Calculated properties

Formula & Space group & System & Theory & Remark & Result \\
\hline
MoAg & Cmmm & (100) biaxial strain, ε$_{∥}$ = +2%, ε$_{⊥}$ = 0 & PBE & - & mean distance to the nearest neighbour 2.691 Å; shortest distance from Ag to its first shell of neighbours 2.691 Å \\
Al$_{3}$In$_{2}$GaSe$_{6}$Te$_{3}$ & - & isolated sheet & PBEsol & - & mean distance to the nearest neighbour 2.529 Å; height between the outermost atoms 6.521 Å; lattice constant a 6.810 Å; mean distance from the Al site to its 6 nearest neighbours 2.755 Å \\
Ag$_{3}$Cu$_{5}$O$_{4}$ & Cm & [001] axis strained by +1.6%, remaining dimensions unchanged & PBEsol & - & mean distance to the nearest neighbour 1.894 Å; shortest distance from O to its first shell of neighbours 1.805 Å; longest distance from O to its first shell of neighbours 1.851 Å \\
Hf3NbO8 & Amm2 & -3% uniaxial strain along [010], other dimensions held & PBEsol & - & mean distance to the nearest neighbour 2.037 Å; shortest distance from Hf to its first shell of neighbours 2.028 Å; longest distance from Hf to its first shell of neighbours 2.319 Å \\
Ge$_{2}$Sb$_{2}$Te$_{5}$ & Cm & (001) biaxial strain, ε$_{∥}$ = +2%, ε$_{⊥}$ = 0 & PBE & - & mean distance to the nearest neighbour 2.847 Å; shortest distance from Sb to its first shell of neighbours 2.881 Å; longest distance from Sb to its first shell of neighbours 3.380 Å \\
Mn$_{2}$CoAu & P4/mmm & shear strain of +3.6% between the [110] and [001] directions & PBEsol & not the ground state & mean distance to the nearest neighbour 2.513 Å; shortest distance from Co to its first shell of neighbours 2.458 Å; longest distance from Co to its first shell of neighbours 2.542 Å \\
InN & - & [1$\bar{1}$00] axis strained by +1.5%, remaining dimensions unchanged & r²SCAN & - & mean distance to the nearest neighbour 2.174 Å; shortest distance from N to its first shell of neighbours 2.174 Å; longest distance from N to its first shell of neighbours 2.182 Å \\
As$_{2}$S$_{3}$ & C2/m & fixed As$_{2}$Se$_{3}$ cell & PBE+D3(BJ) & - & mean distance to the nearest neighbour 2.395 Å; mean distance from the S site to its first shell of neighbours 2.622 Å \\
CuInSn$_{2}$O$_{6}$ & Pmm2 & [001] axis strained by +2.4%, remaining dimensions unchanged & PBEsol & - & mean distance to the nearest neighbour 2.009 Å; shortest distance from Sn to its first shell of neighbours 1.963 Å; longest distance from Sn to its first shell of neighbours 2.107 Å \\
Cs2In2Br3F3 & R3m & +3.6% biaxial strain in the (0001) plane, other dimensions held & LDA & - & mean distance to the nearest neighbour 2.555 Å; shortest distance from In to its first shell of neighbours 2.072 Å; longest distance from In to its first shell of neighbours 2.721 Å \\
MnTe & P6$_{3}$/mmc & shear strain of +3.38% between the [0001] and [11$\bar{2}$0] directions & PBEsol & - & mean distance to the nearest neighbour 2.745 Å; shortest distance from Mn to its first shell of neighbours 2.745 Å; longest distance from Mn to its first shell of neighbours 3.120 Å \\
O3-type NaCoO$_{2}$ & - & [1$\bar{1}$00] axis strained by +2.4%, remaining dimensions unchanged & r²SCAN & - & mean distance to the nearest neighbour 2.034 Å; shortest distance from Co to its first shell of neighbours 1.942 Å; longest distance from Co to its first shell of neighbours 1.962 Å \\
TiSiC$_{2}$ & P3m1 & fixed HfSiC$_{2}$ cell & r²SCAN & - & mean distance to the nearest neighbour 2.012 Å; mean distance from the Ti site to its 4 nearest neighbours 2.084 Å \\
WS$_{2}$ & P6$_{3}$/mmc & (0001) biaxial strain, ε$_{∥}$ = +3%, ε$_{⊥}$ = 0 & PBE+D3(BJ) & - & mean distance to the nearest neighbour 2.429 Å; shortest distance from W to its first shell of neighbours 2.429 Å; longest distance from W to its first shell of neighbours 2.429 Å \\
ordered TaW$_{0.5}$Mo$_{0.5}$S$_{4}$ & Cm & shear strain of +3% between the [010] and [100] directions & PBE+D3(BJ) & - & mean distance to the nearest neighbour 2.419 Å; shortest distance from W to its first shell of neighbours 2.416 Å; longest distance from W to its first shell of neighbours 2.424 Å \\
VSeTe & - & isolated sheet, fixed MoSeTe cell & PBE & - & mean distance to the nearest neighbour 2.568 Å; height between the outermost atoms 3.363 Å; mean distance from the V site to its 6 nearest neighbours 2.605 Å \\
FePd$_{3}$ & Pm$\bar{3}$m & fixed FeNi$_{3}$ cell & PBEsol & - & mean distance to the nearest neighbour 2.465 Å; mean distance from the Pd site to its 12 nearest neighbours 2.465 Å \\
La$_{2}$AlLuO$_{6}$ & Pm & (001) biaxial strain, ε$_{∥}$ = +1.6%, ε$_{⊥}$ = 0 & PBE & - & mean distance to the nearest neighbour 2.049 Å; shortest distance from La to its first shell of neighbours 2.345 Å; longest distance from La to its first shell of neighbours 2.609 Å \\
HfTiO4 & Pc & +1% biaxial strain in the (001) plane, other dimensions held & PBE & - & mean distance to the nearest neighbour 1.934 Å; shortest distance from O to its first shell of neighbours 1.850 Å; longest distance from O to its first shell of neighbours 2.196 Å \\
CsInCl$_{4}$ & P4$_{2}$/nmc & fixed CsScCl$_{4}$ cell & PBEsol & - & mean distance to the nearest neighbour 2.561 Å; mean distance from the In site to its 4 nearest neighbours 2.363 Å \\
ZrNiSi$_{4}$ & R$\bar{3}$m & fixed TiNiSi$_{4}$ cell & PBEsol & - & mean distance to the nearest neighbour 2.307 Å; mean distance from the Zr site to its 8 nearest neighbours 2.676 Å \\
HfSn$_{3}$Se$_{8}$ & R$\bar{3}$m & fixed HfSn$_{3}$S$_{8}$ cell & PBE & - & mean distance to the nearest neighbour 2.674 Å; mean distance from the Se site to its 3 nearest neighbours 2.694 Å \\
WO3 & P4/nmm & -3% biaxial strain in the (110) plane, other dimensions held & PBE & - & mean distance to the nearest neighbour 1.816 Å; longest distance from W to its first shell of neighbours 1.908 Å \\
Zr$_{2}$Nb$_{3}$N$_{5}$ & R$\bar{3}$m & fixed Ru$_{2}$Nb$_{3}$N$_{5}$ cell & PBE & - & mean distance to the nearest neighbour 2.181 Å; mean distance from the Zr site to its 6 nearest neighbours 2.213 Å \\
CaCu$_{3}$Ti$_{4}$O$_{12}$ & Im$\bar{3}$ & (111) biaxial strain, ε$_{∥}$ = +1.5%, ε$_{⊥}$ = 0 & PBEsol & - & mean distance to the nearest neighbour 2.001 Å; shortest distance from Ca to its first shell of neighbours 2.601 Å; longest distance from Ca to its first shell of neighbours 2.622 Å \\
Ta$_{2}$O$_{5}$ & Pmmn & (010) biaxial strain, ε$_{∥}$ = -1.5%, ε$_{⊥}$ = 0 & PBE & - & mean distance to the nearest neighbour 1.931 Å; shortest distance from Ta to its first shell of neighbours 1.904 Å; longest distance from Ta to its first shell of neighbours 2.222 Å \\
SiBr$_{3}$ & C2/m & shear strain of +2.25% between the [100] and [010] directions & r2SCAN+D3(BJ) & - & mean distance to the nearest neighbour 2.202 Å; shortest distance from Si to its first shell of neighbours 2.201 Å; longest distance from Si to its first shell of neighbours 2.326 Å \\
D022 TaGa$_{3}$ & - & fixed TaAl$_{3}$ cell & PBEsol & - & mean distance to the nearest neighbour 2.708 Å; mean distance from the Ga site to its 12 nearest neighbours 2.811 Å \\
NbHfBa$_{2}$O$_{6}$ & P4/mmm & applied [001]–[110] shear of +2.25% & PBEsol & - & mean distance to the nearest neighbour 2.215 Å; shortest distance from Nb to its first shell of neighbours 2.033 Å; longest distance from Nb to its first shell of neighbours 2.058 Å \\
Li2GeS3 & Cc & +1.12% shear strain between [001] and [010] & PBE & - & mean distance to the nearest neighbour 2.281 Å; shortest distance from S to its first shell of neighbours 2.184 Å; longest distance from S to its first shell of neighbours 2.622 Å \\
GeSi$_{4}$C & Imm2 & [001] axis strained by +2%, remaining dimensions unchanged & LDA & - & mean distance to the nearest neighbour 2.181 Å; shortest distance from Ge to its first shell of neighbours 2.125 Å; longest distance from Ge to its first shell of neighbours 2.341 Å \\
VWCN & P3m1 & on the lattice of NbWCN & PBEsol & - & mean distance to the nearest neighbour 2.200 Å; mean distance from the V site to its 6 nearest neighbours 2.210 Å \\